Mo(CO)6 on the (110) surface of molybdenum | optB88-vdW//rev-vdW-DF2 (remark: the same calculation in rev-vdW-DF2 missed its lab check on binding energies) | adsorption free energy in the harmonic approximation at 200 °C and 10 Pa: -2.96 eV | adsorption free energy in the harmonic approximation at 300 °C and 10 Pa: -2.65 eV | adsorption free energy in the harmonic approximation at 400 °C and 10 Pa: -2.33 eV
In-Ga-Zn oxide (amorphous, 3:2:1 metal atomic ratio), O atom (bonded to 2 In and 1 Ga; to 3 In and 1 Ga without the defect; 3.09 Å from the defect) at interstitial H (charge -1; as a hydroxyl; nearest metals Zn at 2.6 Å, Ga at 2.6 Å, In at 2.8 Å, Ga at 2.9 Å and Zn at 3.3 Å) | DFT-r2SCAN (remark: not checked against measurements; a learned potential made the glass; metals trap two of the electrons, and in HSE06 such forms are almost never as stable as charge +1; includes a lasting rearrangement of the glass; without the cell's charged background, about 0.2 eV higher per unit of positive charge; with the core hole its sign may differ) | initial-state O 1s core-level binding energy shift relative to the O average in the defect-free film: -0.10 eV | initial-state O 1s core-level binding energy shift relative to the same atom in the defect-free structure: -0.28 eV